Relaxed structures from a DFT study of interstitial C near the interface of SiO2 on the polar faces of 4H-SiC (model 3)

They can include metastable forms and reference structures, such as a clean host or a free molecule. Learned potentials proposed many of the starting structures, and made any amorphous part.

A periodic cell (C92H8O62Si119, charge +2), relaxed in r2SCAN:
281
Lattice="11.0972 0 0 -0.4268 11.089 0 -0.2774 0.1456 26.3739" pbc="T T T"
C 4.119 4.509 0.6
C 3.305 7.497 0.627
C 0.046 0.063 0.732
C 8.04 0.807 0.659
C 5.035 1.538 0.688
C 1.971 2.184 0.728
C 10.139 3.024 0.711
C 7.129 3.774 0.665
C 1.169 5.232 0.734
C 5.526 9.663 0.677
C 9.307 5.978 0.769
C 6.322 6.723 0.755
C 0.349 8.182 0.775
C 8.523 8.994 0.798
C 2.428 10.429 0.819
Si 3.726 2.768 1.229
Si 9.773 1.277 1.262
Si 6.742 2.041 1.3
Si 0.726 3.515 1.327
Si 8.847 4.256 1.298
Si 5.851 4.996 1.294
Si 2.875 5.749 1.276
Si 8.037 7.217 1.328
Si 5.037 7.961 1.316
Si 4.204 10.899 1.277
Si -0.1 6.467 1.353
Si 2.036 8.667 1.375
Si 10.236 9.455 1.393
Si 7.188 10.203 1.358
Si 1.617 0.551 1.615
C 9.739 1.284 3.188
C 6.734 2.029 3.189
C 3.729 2.768 3.156
C 0.757 3.504 3.215
C 8.862 4.244 3.197
C 5.865 4.989 3.185
C 2.893 5.738 3.18
C -0.088 6.467 3.237
C 8.028 7.225 3.216
C 5.025 7.952 3.203
C 7.179 10.171 3.231
C 4.178 10.897 3.192
C 2.05 8.678 3.255
C 10.188 9.434 3.27
C 1.622 0.551 3.401
Si 6.31 0.306 3.841
Si 8.444 2.519 3.826
Si 5.444 3.265 3.812
Si 2.466 4.01 3.825
Si 10.568 4.746 3.849
Si 7.582 5.484 3.826
Si 4.593 6.225 3.83
Si 6.736 8.442 3.846
Si 3.353 1.056 3.878
Si 0.315 1.803 3.9
Si 1.616 6.952 3.867
Si 9.732 7.705 3.87
Si 3.754 9.179 3.859
Si 0.773 9.894 3.942
Si 8.887 10.662 3.865
C 6.31 0.297 5.734
C 8.445 2.517 5.724
C 5.45 3.26 5.711
C 2.47 4.004 5.727
C 10.581 4.744 5.742
C 7.587 5.48 5.723
C 4.596 6.221 5.724
C 6.733 8.432 5.738
C 3.338 1.049 5.764
C 0.329 1.793 5.777
C 1.619 6.956 5.756
C 9.729 7.7 5.761
C 3.749 9.178 5.752
C 0.769 9.906 5.812
C 8.879 10.652 5.757
Si 6.733 2.024 6.344
Si 5.877 4.986 6.345
Si 1.621 0.557 6.403
Si 9.722 1.288 6.38
Si 3.751 2.775 6.366
Si 0.767 3.517 6.382
Si 8.873 4.246 6.351
Si 2.898 5.724 6.372
Si -0.085 6.468 6.385
Si 8.018 7.203 6.365
Si 5.025 7.939 6.369
Si 2.052 8.673 6.408
Si 10.154 9.418 6.411
Si 7.167 10.152 6.369
Si 4.182 10.896 6.38
C 6.727 2.021 8.226
C 3.74 2.776 8.246
C 8.878 4.251 8.232
C 5.87 4.989 8.23
C 8.02 7.205 8.248
C 1.611 0.558 8.294
C 9.723 1.283 8.254
C 0.767 3.516 8.269
C 2.889 5.727 8.261
C -0.084 6.478 8.274
C 5.017 7.935 8.256
C 2.042 8.677 8.294
C 10.151 9.422 8.299
C 7.164 10.142 8.255
C 4.169 10.894 8.26
Si 7.164 3.753 8.835
Si 10.997 0.058 8.934
Si 8.016 0.782 8.864
Si 5.011 1.536 8.872
Si 2.049 2.283 8.92
Si 10.154 3.004 8.876
Si 4.162 4.489 8.887
Si 1.189 5.24 8.913
Si 9.307 5.98 8.882
Si 6.317 6.713 8.871
Si 3.315 7.439 8.923
Si 0.338 8.197 8.947
Si 8.452 8.916 8.924
Si 5.453 9.657 8.886
Si 2.465 10.402 8.917
C 8.005 0.77 10.733
C 7.163 3.757 10.697
C 6.321 6.717 10.747
C -0.112 0.067 10.841
C 4.996 1.537 10.753
C 2.048 2.291 10.825
C 10.15 2.994 10.753
C 4.149 4.492 10.777
C 1.178 5.244 10.808
C 9.319 5.985 10.764
C 3.3 7.435 10.829
C 8.459 8.906 10.835
C 5.445 9.65 10.767
C 2.456 10.408 10.807
C 0.338 8.212 10.864
Si 6.721 2.026 11.289
Si 8.877 4.251 11.316
Si 5.874 4.991 11.315
Si 1.606 0.564 11.445
Si 9.665 1.297 11.435
Si 0.74 3.52 11.417
Si 8.023 7.163 11.446
Si 5.022 7.922 11.398
Si 7.153 10.14 11.394
Si 4.169 10.894 11.393
Si 3.762 2.786 11.473
Si 2.873 5.705 11.477
Si -0.089 6.482 11.466
Si 2.05 8.702 11.497
Si 10.149 9.442 11.527
C 6.718 2 13.096
C 8.907 4.255 13.135
C 5.859 4.991 13.13
C 1.609 0.592 13.323
C 0.711 3.52 13.292
C 5.029 7.883 13.268
C 7.141 10.111 13.264
C 4.188 10.883 13.269
C 9.614 1.302 13.355
C 3.795 2.788 13.444
C 2.867 5.676 13.426
C -0.065 6.489 13.377
C 8.03 7.113 13.37
C 2.081 8.724 13.426
C 10.157 9.466 13.488
Si 6.317 0.334 13.772
Si 0.24 1.799 13.849
Si 3.363 1.032 13.915
Si 8.28 2.661 13.872
Si 5.648 3.305 13.901
Si 10.514 4.762 13.892
Si 7.536 5.27 13.896
Si 4.629 6.144 13.874
Si 6.738 8.356 13.857
Si 2.388 3.92 14.049
Si 1.647 6.994 14.02
Si 9.717 7.688 14.028
Si 3.852 9.164 13.971
Si 8.773 10.668 14.013
Si 0.811 9.998 14.078
C 7.163 3.735 15.118
O 6.419 0.544 15.383
O 3.434 0.867 15.535
O 0.096 1.865 15.459
O 10.212 4.821 15.517
O 4.831 5.941 15.485
H 9.709 7.649 15.51
O 6.696 8.254 15.479
O 4.216 9.145 15.6
O 8.442 10.693 15.642
O 2.046 3.646 15.68
O 1.757 7.167 15.651
O 1.037 10.248 15.72
H 7.168 3.727 16.204
Si 1.014 2.648 16.53
Si 5.539 8.749 16.506
Si 7.084 11.111 16.455
Si 2.421 0.184 16.591
Si 10.497 4.865 17.108
Si 4.699 6.049 17.087
Si 1.843 6.735 17.201
O 1.714 1.45 17.341
O 6.287 9.956 17.288
O 7.846 1.238 17.438
O -0.005 3.418 17.522
O 0.568 5.862 17.515
O 3.163 5.883 17.513
O 5.197 7.537 17.517
O 5.513 4.866 17.801
O 2.774 10.568 17.804
O 9.278 5.45 18.004
O 1.778 7.91 18.32
Si 7.566 1.661 18.949
O 7.042 3.188 19.047
Si 5.721 4.108 19.213
O 10.365 7.733 19.17
Si 9.53 6.327 19.369
Si 2.558 10.585 19.407
Si 0.744 8.329 19.49
O 4.456 3.178 19.61
O 6.477 0.691 19.68
O 8.975 1.515 19.733
O 1.077 9.912 19.714
O 8.08 6.736 19.919
O 3.74 9.621 19.958
O 3.036 0.97 20.083
O 5.944 5.227 20.358
O 10.378 5.363 20.383
O 5.776 7.877 20.522
Si 3.839 2.212 20.764
Si 6.716 6.586 20.765
Si 4.717 8.968 21.063
Si 6.259 0.624 21.298
Si 9.05 1.679 21.331
C 0.922 7.843 21.398
O 5.017 1.58 21.683
O 2.927 3.113 21.746
O 9.396 3.208 21.652
Si 10.305 4.523 21.772
O 5.538 10.186 21.76
O 10.147 0.705 21.998
O 7.609 1.232 21.962
O -0.12 8.002 21.987
O 2.683 5.773 22.065
O 3.736 8.196 22.098
O 7.112 6.456 22.332
O 0.653 4.154 22.375
Si 2.447 7.322 22.464
Si 2.244 4.29 22.599
O 9.576 5.455 22.845
O 8.727 9.685 23.241
Si 8.212 6.032 23.424
Si 9.513 11.088 23.426
O 2.02 7.584 24.026
O -0.109 11.028 24.098
O 2.654 4.264 24.185
O 8.697 7.31 24.27
Si 8.082 8.767 24.401
O 9.066 0.856 24.476
O 7.611 5.037 24.521
O 6.475 8.645 24.526
O 7.213 2.479 24.644
O 5.211 4.03 24.619
O 3.986 9.116 24.718
O 5.975 11.139 24.666
O 4.13 6.405 24.772
Si 3.896 4.819 25.097
Si 3.233 7.73 25.131
Si 7.618 1.026 25.173
Si 6.718 3.89 25.184
Si 5.414 9.703 25.191
Si 0.822 0.398 25.546
O 1.394 1.972 25.702
O 8.572 9.447 25.782
O 1.771 10.585 25.786
H 4.762 1.664 25.963
H 9.897 3.189 25.986
H 0.847 5.374 26.008
H 6.063 6.872 26.034
H 9.062 6.147 26.053
H 0.073 8.339 26.051

A periodic cell (C92H8O62Si119, charge +2), relaxed in r2SCAN:
281
Lattice="11.0972 0 0 -0.4268 11.089 0 -0.2774 0.1456 26.3739" pbc="T T T"
C 4.122 4.503 0.631
C 0.047 0.06 0.737
C 8.04 0.805 0.666
C 5.035 1.532 0.7
C 1.97 2.187 0.745
C 10.14 3.022 0.717
C 7.129 3.772 0.672
C 3.315 7.485 0.698
C 5.531 9.658 0.699
C 1.173 5.231 0.751
C 9.31 5.976 0.773
C 6.324 6.721 0.767
C 0.355 8.179 0.791
C 8.527 8.993 0.808
C 2.426 10.416 0.832
Si 3.723 2.754 1.249
Si 9.78 1.274 1.268
Si 6.742 2.036 1.311
Si 0.733 3.507 1.334
Si 8.853 4.252 1.304
Si 5.858 4.992 1.313
Si 2.875 5.734 1.316
Si 8.045 7.214 1.337
Si 4.2 10.893 1.289
Si -0.095 6.463 1.364
Si 5.054 7.958 1.355
Si 2.036 8.67 1.405
Si 10.243 9.453 1.402
Si 7.196 10.2 1.373
Si 1.627 0.549 1.618
C 9.741 1.28 3.192
C 6.736 2.024 3.197
C 3.731 2.761 3.17
C 0.758 3.5 3.224
C 8.864 4.24 3.202
C 5.869 4.984 3.198
C 2.895 5.729 3.205
C -0.086 6.462 3.247
C 8.031 7.221 3.223
C 5.032 7.947 3.228
C 7.183 10.168 3.241
C 4.179 10.89 3.201
C 2.05 8.672 3.276
C 10.19 9.43 3.278
C 1.624 0.545 3.406
Si 6.312 0.301 3.849
Si 8.448 2.513 3.831
Si 5.447 3.258 3.822
Si 2.466 3.999 3.84
Si 7.588 5.479 3.834
Si 4.598 6.218 3.847
Si 3.353 1.048 3.888
Si 0.318 1.796 3.903
Si 10.572 4.739 3.855
Si 1.617 6.946 3.881
Si 9.737 7.7 3.877
Si 6.745 8.439 3.86
Si 3.756 9.174 3.874
Si 8.892 10.658 3.872
Si 0.774 9.891 3.951
C 6.312 0.292 5.741
C 8.447 2.51 5.729
C 5.453 3.254 5.719
C 2.472 3.995 5.737
C 10.582 4.737 5.748
C 7.59 5.475 5.729
C 4.6 6.214 5.736
C 6.738 8.428 5.747
C 3.34 1.041 5.772
C 0.331 1.785 5.781
C 1.621 6.949 5.767
C 9.731 7.695 5.766
C 3.752 9.171 5.762
C 0.771 9.901 5.819
C 8.881 10.647 5.763
Si 1.621 0.551 6.407
Si 9.725 1.282 6.384
Si 6.736 2.018 6.351
Si 3.753 2.767 6.372
Si 0.767 3.509 6.385
Si 8.875 4.239 6.354
Si 5.881 4.98 6.351
Si 2.9 5.716 6.378
Si -0.085 6.461 6.388
Si 8.021 7.198 6.37
Si 5.029 7.933 6.376
Si 2.053 8.667 6.412
Si 10.155 9.413 6.414
Si 7.17 10.147 6.375
Si 4.184 10.891 6.387
C 6.73 2.014 8.233
C 3.744 2.766 8.25
C 8.879 4.241 8.234
C 5.875 4.981 8.234
C 1.613 0.55 8.297
C 9.725 1.276 8.258
C 0.769 3.506 8.27
C 2.893 5.718 8.263
C -0.084 6.47 8.274
C 8.021 7.199 8.251
C 5.021 7.928 8.26
C 2.044 8.671 8.296
C 10.152 9.416 8.301
C 7.167 10.136 8.26
C 4.173 10.887 8.265
Si 7.166 3.746 8.841
Si 10.999 0.052 8.935
Si 8.019 0.776 8.868
Si 5.015 1.528 8.876
Si 2.051 2.276 8.92
Si 10.156 2.997 8.877
Si 4.168 4.479 8.885
Si 1.19 5.23 8.905
Si 9.305 5.97 8.876
Si 6.318 6.704 8.873
Si 3.318 7.432 8.92
Si 0.339 8.191 8.942
Si 8.454 8.909 8.925
Si 5.456 9.65 8.889
Si 2.468 10.396 8.916
C 8.009 0.763 10.738
C 7.164 3.749 10.705
C -0.108 0.059 10.844
C 5.001 1.526 10.758
C 2.052 2.282 10.826
C 10.152 2.986 10.755
C 4.158 4.478 10.771
C 1.179 5.232 10.795
C 9.313 5.972 10.754
C 6.322 6.707 10.751
C 3.305 7.426 10.823
C 8.462 8.898 10.836
C 5.449 9.641 10.771
C 2.46 10.401 10.806
C 0.34 8.205 10.856
Si 6.725 2.017 11.292
Si 8.88 4.241 11.316
Si 5.876 4.982 11.322
Si 1.612 0.554 11.444
Si 9.67 1.288 11.435
Si 0.744 3.511 11.41
Si 2.88 5.688 11.448
Si -0.096 6.468 11.432
Si 8.025 7.153 11.439
Si 5.025 7.912 11.396
Si 7.159 10.132 11.393
Si 4.173 10.882 11.393
Si 3.767 2.774 11.469
Si 2.054 8.694 11.481
Si 10.154 9.433 11.522
C 6.72 1.992 13.101
C 8.907 4.247 13.14
C 5.855 4.987 13.146
C 1.617 0.582 13.326
C 0.716 3.51 13.289
C -0.081 6.472 13.324
C 5.031 7.873 13.27
C 7.146 10.105 13.265
C 4.19 10.87 13.272
C 9.62 1.296 13.359
C 3.8 2.778 13.445
C 2.87 5.656 13.376
C 8.033 7.105 13.365
C 2.084 8.709 13.414
C 10.162 9.458 13.491
Si 6.32 0.324 13.767
Si 0.247 1.789 13.846
Si 6.745 8.348 13.845
Si 3.372 1.023 13.914
Si 8.285 2.65 13.873
Si 5.651 3.296 13.904
Si 10.521 4.754 13.874
Si 7.539 5.264 13.895
Si 4.613 6.138 13.871
Si 1.632 6.956 13.91
Si 2.394 3.912 14.032
Si 9.724 7.674 14.006
Si 3.855 9.148 13.968
Si 8.779 10.662 14.011
Si 0.821 9.986 14.073
C 7.166 3.728 15.125
O 6.412 0.532 15.381
O 3.46 0.864 15.54
O 0.114 1.861 15.46
O 10.262 4.838 15.514
O 4.721 5.95 15.503
O 1.675 7.003 15.529
H 9.734 7.616 15.489
O 6.713 8.253 15.47
O 4.217 9.117 15.61
O 8.448 10.702 15.646
O 2.065 3.654 15.68
O 1.067 10.243 15.72
H 7.17 3.717 16.211
Si 7.084 11.115 16.447
Si 1.038 2.645 16.52
Si 5.562 8.745 16.496
Si 2.448 0.18 16.591
Si 10.51 4.851 17.105
Si 4.63 6.101 17.103
Si 1.739 6.79 17.09
O 1.734 1.447 17.34
O 6.299 9.955 17.287
O 7.821 1.248 17.437
O 0.022 3.413 17.522
O 5.269 7.533 17.523
O 0.548 5.87 17.594
O 3.101 6.138 17.605
O 5.335 4.85 17.822
O 1.435 8.2 17.829
O 2.797 10.591 17.84
O 9.251 5.398 17.983
Si 7.507 1.677 18.937
O 6.93 3.188 19.027
O 10.159 7.788 19.099
Si 0.525 8.458 19.106
Si 5.596 4.087 19.218
Si 9.436 6.303 19.328
Si 2.48 10.564 19.42
O 4.345 3.146 19.645
O 0.935 9.942 19.615
O 6.434 0.69 19.673
O 8.917 1.562 19.73
O 7.982 6.655 19.893
O 3.54 9.497 20.053
O 2.972 0.911 20.156
O 5.832 5.196 20.374
O 10.364 5.444 20.375
C 1.319 7.494 20.54
O 5.701 7.849 20.512
Si 3.775 2.17 20.81
Si 6.627 6.544 20.764
Si 4.657 8.933 21.09
Si 6.229 0.625 21.291
Si 9.017 1.705 21.328
O 9.402 3.237 21.628
O 4.985 1.567 21.7
O 1.231 7.71 21.726
O 5.48 10.179 21.716
O 2.853 3.031 21.82
Si 10.288 4.568 21.756
O 10.112 0.727 21.995
O 7.575 1.244 21.953
O 2.798 5.69 22.196
O 3.784 8.145 22.217
O 7.05 6.438 22.324
O 0.643 4.241 22.376
Si 2.227 4.227 22.682
Si 2.633 7.185 22.716
O 9.537 5.506 22.803
O 8.754 9.68 23.239
Si 8.164 6.034 23.417
Si 9.505 11.106 23.432
O -0.115 11.061 24.093
O 8.658 7.313 24.25
O 2.003 7.565 24.151
O 2.617 4.207 24.267
Si 8.073 8.78 24.404
O 9.034 0.857 24.467
O 7.602 5.018 24.505
O 6.464 8.663 24.511
O 7.183 2.473 24.647
O 5.196 4.041 24.628
O 5.95 11.14 24.679
O 4.078 6.39 24.774
O 3.979 9.094 24.77
Si 3.878 4.795 25.148
Si 7.597 1.025 25.189
Si 6.705 3.885 25.198
Si 5.41 9.702 25.223
Si 3.237 7.73 25.254
Si 0.83 0.397 25.556
O 1.391 1.967 25.706
O 8.568 9.445 25.784
O 1.756 10.552 25.786
H 4.756 1.659 25.975
H 9.901 3.187 25.992
H 0.86 5.375 26.026
H 6.06 6.874 26.046
H 9.07 6.144 26.057
H 0.087 8.341 26.068

A periodic cell (C92H8O62Si119, charge +1, net moment 1 μB), relaxed in r2SCAN:
281
Lattice="11.0972 0 0 -0.4268 11.089 0 -0.2774 0.1456 26.3739" pbc="T T T"
C 4.122 4.498 0.629
C 0.047 0.057 0.734
C 8.04 0.801 0.665
C 5.035 1.527 0.699
C 1.968 2.187 0.748
C 10.139 3.019 0.715
C 7.129 3.768 0.67
C 3.315 7.479 0.696
C 5.531 9.653 0.697
C 1.172 5.228 0.75
C 9.31 5.973 0.772
C 6.324 6.716 0.765
C 0.355 8.175 0.79
C 8.527 8.99 0.809
C 2.425 10.409 0.832
Si 3.721 2.746 1.249
Si 9.783 1.271 1.267
Si 6.741 2.031 1.312
Si 0.735 3.501 1.332
Si 8.855 4.247 1.305
Si 5.858 4.988 1.313
Si 2.874 5.728 1.315
Si 8.047 7.21 1.337
Si 4.198 10.888 1.287
Si -0.093 6.459 1.363
Si 5.054 7.953 1.354
Si 2.038 8.667 1.403
Si 10.246 9.449 1.401
Si 7.197 10.195 1.373
Si 1.633 0.545 1.613
C 9.74 1.277 3.189
C 6.735 2.021 3.195
C 3.731 2.757 3.168
C 0.756 3.497 3.223
C 8.863 4.237 3.2
C 5.868 4.981 3.195
C 2.894 5.724 3.202
C -0.087 6.459 3.245
C 8.03 7.218 3.221
C 5.032 7.943 3.225
C 7.181 10.165 3.239
C 4.178 10.886 3.197
C 2.05 8.667 3.274
C 10.189 9.426 3.276
C 1.623 0.541 3.402
Si 6.312 0.297 3.847
Si 8.449 2.509 3.829
Si 5.446 3.254 3.82
Si 2.465 3.993 3.837
Si 7.589 5.475 3.832
Si 4.597 6.213 3.845
Si 3.352 1.044 3.886
Si 0.32 1.792 3.9
Si 10.573 4.734 3.853
Si 1.617 6.942 3.878
Si 9.738 7.696 3.874
Si 6.745 8.434 3.857
Si 3.755 9.17 3.871
Si 0.775 9.887 3.947
Si 8.893 10.654 3.869
C 6.311 0.289 5.738
C 8.446 2.507 5.726
C 5.452 3.251 5.716
C 2.47 3.992 5.733
C 10.58 4.734 5.745
C 7.589 5.472 5.726
C 4.598 6.211 5.733
C 6.736 8.425 5.743
C 3.338 1.038 5.768
C 0.329 1.782 5.777
C 1.62 6.946 5.764
C 9.73 7.692 5.763
C 3.751 9.169 5.759
C 0.769 9.897 5.815
C 8.88 10.644 5.759
Si 6.734 2.017 6.347
Si 5.879 4.978 6.347
Si 1.619 0.548 6.401
Si 9.722 1.28 6.379
Si 3.751 2.766 6.367
Si 0.764 3.506 6.38
Si 8.872 4.237 6.35
Si 2.897 5.714 6.373
Si -0.088 6.459 6.383
Si 8.019 7.195 6.365
Si 5.027 7.931 6.371
Si 2.05 8.665 6.407
Si 10.152 9.411 6.408
Si 7.168 10.145 6.37
Si 4.182 10.889 6.383
C 6.73 2.011 8.229
C 3.743 2.762 8.245
C 8.878 4.237 8.23
C 5.875 4.977 8.23
C 8.021 7.195 8.246
C 1.613 0.546 8.292
C 9.724 1.272 8.254
C 0.768 3.502 8.265
C 2.893 5.714 8.259
C -0.085 6.466 8.27
C 5.021 7.925 8.256
C 2.044 8.667 8.292
C 10.152 9.413 8.296
C 7.166 10.133 8.256
C 4.172 10.883 8.261
Si 7.163 3.744 8.834
Si 10.997 0.05 8.926
Si 8.017 0.774 8.86
Si 5.013 1.527 8.868
Si 2.049 2.274 8.912
Si 10.153 2.995 8.87
Si 4.166 4.478 8.877
Si 1.187 5.227 8.897
Si 9.302 5.968 8.869
Si 6.316 6.702 8.865
Si 3.316 7.43 8.911
Si 0.336 8.189 8.933
Si 8.452 8.907 8.915
Si 5.454 9.648 8.881
Si 2.465 10.395 8.908
C 8.009 0.76 10.733
C 10.152 2.982 10.75
C 7.164 3.745 10.701
C 9.312 5.968 10.748
C 6.321 6.703 10.745
C 5.001 1.522 10.753
C 2.052 2.278 10.82
C 4.159 4.474 10.765
C 1.179 5.228 10.79
C 3.305 7.422 10.818
C 8.462 8.895 10.83
C 5.449 9.638 10.766
C 2.46 10.397 10.8
C -0.535 11.145 10.838
C 0.339 8.2 10.851
Si 6.727 2.011 11.283
Si 8.882 4.235 11.306
Si 5.878 4.976 11.312
Si 1.613 0.549 11.432
Si 9.672 1.283 11.423
Si 0.745 3.505 11.399
Si 2.881 5.682 11.435
Si -0.095 6.463 11.42
Si 8.027 7.148 11.428
Si 5.027 7.907 11.385
Si 7.161 10.128 11.382
Si 4.175 10.877 11.382
Si 3.768 2.769 11.456
Si 2.055 8.689 11.469
Si 10.155 9.428 11.509
C 6.719 1.989 13.095
C 8.905 4.245 13.133
C 5.854 4.984 13.138
C 1.616 0.579 13.32
C 0.715 3.507 13.282
C -0.082 6.469 13.317
C 5.031 7.871 13.263
C 7.146 10.103 13.258
C 4.189 10.867 13.266
C 9.619 1.293 13.352
C 3.799 2.775 13.439
C 2.87 5.653 13.369
C 8.031 7.102 13.358
C 2.083 8.706 13.407
C 10.161 9.454 13.484
Si 6.32 0.32 13.756
Si 0.248 1.785 13.834
Si 6.745 8.345 13.833
Si 3.372 1.019 13.903
Si 8.287 2.645 13.86
Si 5.65 3.292 13.893
Si 10.521 4.749 13.861
Si 7.54 5.261 13.883
Si 4.613 6.134 13.857
Si 1.631 6.952 13.898
Si 2.395 3.909 14.02
Si 9.724 7.67 13.994
Si 3.854 9.144 13.956
Si 8.781 10.658 13.999
Si 0.82 9.982 14.061
C 7.167 3.723 15.116
O 6.41 0.526 15.374
O 3.459 0.862 15.533
O 0.115 1.856 15.452
O 10.265 4.835 15.507
O 4.72 5.949 15.494
O 1.674 6.997 15.521
H 9.736 7.613 15.479
O 6.713 8.25 15.462
O 4.214 9.113 15.603
O 8.449 10.698 15.639
O 2.066 3.652 15.673
O 1.066 10.238 15.714
H 7.171 3.713 16.202
Si 7.084 11.109 16.435
Si 1.04 2.642 16.508
Si 5.561 8.742 16.484
Si 2.446 0.177 16.579
Si 10.513 4.847 17.095
Si 4.631 6.099 17.09
Si 1.741 6.783 17.079
O 1.734 1.444 17.334
O 6.299 9.95 17.28
O 7.82 1.239 17.432
O 0.024 3.41 17.515
O 5.269 7.53 17.515
O 0.552 5.866 17.591
O 3.103 6.132 17.599
O 5.336 4.848 17.814
O 1.443 8.191 17.827
O 2.796 10.59 17.832
O 9.255 5.395 17.979
Si 7.506 1.67 18.93
O 6.929 3.182 19.021
O 10.165 7.785 19.095
Si 0.536 8.445 19.107
Si 5.597 4.084 19.208
Si 9.442 6.302 19.322
Si 2.476 10.562 19.41
O 4.346 3.144 19.638
O 0.936 9.935 19.607
O 6.43 0.687 19.668
O 8.914 1.557 19.727
O 7.986 6.653 19.888
O 3.541 9.498 20.047
O 2.968 0.91 20.148
O 5.834 5.194 20.364
O 10.367 5.44 20.37
C 1.331 7.5 20.538
O 5.703 7.847 20.508
Si 3.771 2.169 20.802
Si 6.63 6.542 20.758
Si 4.655 8.93 21.086
Si 6.225 0.623 21.286
Si 9.014 1.702 21.325
O 9.4 3.235 21.62
O 4.979 1.564 21.692
O 1.233 7.726 21.731
O 5.479 10.177 21.71
O 2.852 3.036 21.808
Si 10.288 4.565 21.752
O 7.569 1.246 21.947
O 10.106 0.723 21.992
O 2.787 5.694 22.19
O 3.783 8.139 22.209
O 7.05 6.431 22.317
O 0.641 4.233 22.372
Si 2.227 4.229 22.679
Si 2.617 7.192 22.709
O 9.536 5.505 22.796
O 8.755 9.676 23.236
Si 8.162 6.029 23.414
Si 9.505 11.104 23.434
O 2.002 7.563 24.15
O -0.116 11.064 24.09
O 8.655 7.309 24.242
O 2.621 4.203 24.259
Si 8.072 8.778 24.403
O 9.027 0.856 24.458
O 7.604 5.006 24.495
O 6.463 8.66 24.502
O 7.176 2.466 24.644
O 5.197 4.042 24.622
O 5.949 11.134 24.675
O 4.076 6.386 24.77
O 3.981 9.087 24.764
Si 7.594 1.021 25.192
Si 6.703 3.88 25.201
Si 3.878 4.792 25.15
Si 5.409 9.696 25.224
Si 3.236 7.726 25.255
Si 0.834 0.397 25.557
O 1.385 1.967 25.698
O 8.564 9.442 25.78
O 1.752 10.54 25.779
H 4.755 1.655 25.974
H 9.9 3.184 25.991
H 0.858 5.373 26.025
H 6.059 6.87 26.044
H 9.07 6.138 26.056
H 0.088 8.337 26.067
